formula & space group & case & functional & average volume per atom [Å^3/atom] \\
\hline
monoclinic TaMnGe$_{4}$ & #12 & uniaxial [010] strain of +1.2% & PET-OMat-S (machine-learned potential) & 15.5 \\